Simulation summary

[DFT-r2SCAN] Co4Ga3Ge (R-3m): bulk modulus = 189 GPa
[MACE-MPA-0 (machine-learned potential)] Mg4CuSe5 (Immm, #71): ΔEf = -0.96 eV/atom